Compound & Symmetry & Case & Method & Remark & Result \\
\hline
Zr3CrAl3Si2 & P-62m & - & SevenNet-l3i5 (machine-learned potential) & - & wavenumber of the lowest-lying optical phonon at the Brillouin zone centre (negative if imaginary) 124.0 cm^-1 \\
Sc5PSe4 & I4/m & at 2 GPa & SG4 & - & average volume per atom 18.9 Å³ per atom \\
Nb2CN & P-3m1 & +0.75% biaxial strain in the (10-10) plane & PET-OMat-S (machine-learned potential) & - & strain energy 2.118 meV per atom; average in-plane stress (tensile positive) 4.121 GPa \\
Mn5FePt2Ni8 & P-1 & -3% biaxial strain in the (001) plane & LDA & doubtful & net magnetic moment μ 0.71 μB per atom \\
Ca2ZnCuO4 & Cmmm & - & PBEsol & - & mean density of states in a window of roughly ±0.2 eV centred on EF 0.080 states/eV per atom \\
ordered Mg0.5Cd0.5Se & P-4m2 & - & r²SCAN & - & elastic constant C13 44.95 GPa; elastic constant C33 61.90 GPa; elastic constant C44 24.22 GPa; Voigt-Reuss-Hill Poisson ratio ν_VRH 0.355; polycrystalline longitudinal elastic wave velocity vl 4.053 km/s; vt (polycrystal) 1.923 km/s \\
MnCu3Te2Se2 & Cmm2 & - & LDA & - & theoretical E_gap 0.00 eV \\
ordered TiReS3.5Te0.5 & Pm & - & r2SCAN+D3(BJ) & - & compression modulus 51 GPa \\
KHBr2 & I4/mcm & +3% shear strain between [001] and [100] & rSCAN & - & electron effective mass m* 0.35 m_e \\
Rb2ZnSnTe4 & I-42m & - & PBEsol & without LO-TO splitting & highest-frequency Γ mode without LO–TO splitting 196 cm^-1 \\
ScCo2C & P6222 & at 10 GPa & SCAN & - & mean density of states in a window of roughly ±0.4 eV centred on EF 0.765 states/eV per atom \\
Ta5W & P-3m1 & - & MACE-MPA-0 (machine-learned potential) & - & average volume per atom 17.8 Å³ per atom \\
ordered Hf0.5Zr0.5SnSe4 & P3m1 & - & r2SCAN+rVV10 & - & heat of formation -1.00 eV per atom \\
C2H8AtN & C2/m & - & r2SCAN+D3(BJ) & - & average volume per atom 11.7 Å³ per atom \\
W2Ru3Ni & Cm & +2.4% biaxial strain in the (100) plane & PET-MAD-S 1.6 (machine-learned potential) & - & strain energy 18.68 meV per atom; average in-plane stress (tensile positive) 9.016 GPa \\
Ge4SeS3 & P1 & - & LDA & doubtful: it includes the strain energy of another functional's geometry & relative energy E_rel (reference: Cm ordering) -0.952 meV per atom \\
Pb4GaTaO8 & Cmmm & at 2 GPa & r²SCAN & - & electron effective mass m* 0.36 m_e \\
C6H11I3N2O & P2_1/c & - & r²SCAN & without LO-TO splitting & highest-frequency Γ mode without LO–TO splitting 3645 cm^-1 \\
Mg2Sc2Pd3Pt9 & Cm & Cm order with 42% unlike pairs & HSE06 & - & mean density of states in a window of roughly ±0.4 eV centred on EF 0.620 states/eV per atom \\
LiSr2CuO4 & P4/mmm & - & vdW-DF2 & without LO-TO splitting & highest-frequency Γ mode without LO–TO splitting 506 cm^-1 \\
NiPtO3 & R-3 & - & LDA & - & theoretical lowest direct bandgap 0.797 eV \\
AgLaSe2 & R-3m & - & MGGAC & - & electron effective mass m* 0.98 m_e \\
ordered SnS1.25Te0.75 & P3m1 & +2% uniaxial strain along [1-100], other dimensions held & r2SCAN+D3(BJ) & - & mean density of states in a window of roughly ±0.4 eV centred on EF 0.232 states/eV per atom; strain energy 2.518 meV per atom; axial stress under uniaxial loading (tensile positive) 1.722 GPa \\
In3Se & Imm2 & - & r2SCAN+SOC & - & mean density of states in a window of roughly ±0.2 eV centred on EF 0.313 states/eV per atom; avg. Fermi velocity vF 9.152 10⁵ m/s \\